{"compound": "tetragonal Sc₂FeAu", "space_group": "#123", "method": "r2SCAN", "ε1 at 633 nm": -1.7, "dielectric loss factor ε″ at 633 nm wavelength": 13}